DFT results

DD-PBE0 on HSE06 geometries gives the Vac_{Ga}-B_{Ga} complex in ZB GaAs (charge -2, spin 1/2, about Cs symmetry, nucleus: Ga with 4 As at 2.44 to 2.50 Å, 2.5 Å from the atom with the most spin, mean of 2 alike) a Voronoi spin population of the atom of 0.014 electrons.
PBEsol on HSE06 geometries predicts that the Sn_{Si}-Pt_{Si} complex in Si-I (charge -1, spin 1/2, about C1 symmetry, nucleus: Si with 4 Si at 2.35 to 2.37 Å, 3.86 Å from the atom with the most spin) (remark: not a gapped ground state in this method; sensitive to the k-mesh) has a Voronoi spin population of the atom of 0.019 electrons.
r²SCAN on HSE06 geometries gives the Vac_{Y}-Vac_{O} complex in C-type Y2O3 (charge -2, spin 1/2, on the Y site with 6 O at a mean 2.28 Å, about C1 symmetry, nucleus: O with 4 Y at 2.23 to 2.38 Å, 2.25 Å from the atom with the most spin) a Voronoi spin population of the atom of 0.013 electrons.
HSE06 hybrid DFT predicts that the P_{Si}-B_{C} complex in 4H-SiC (space group P63mc, #186) (4H polytype, charge +1, spin 1/2, on the quasi-cubic site of C and the quasi-cubic site of Si, about C1 symmetry, nucleus: Si with 4 C at 1.88 to 1.91 Å, 4.78 Å from the atom with the most spin, mean of 2 alike) has a Voronoi spin population of the atom of 0.012 electrons, a PAW-sphere s spin population of the atom of -0.001 electrons, a l = 1 component of the spin population in the atom's PAW sphere of 0.007 electrons and a d-orbital spin population in the atom's PAW sphere of 0.006 electrons.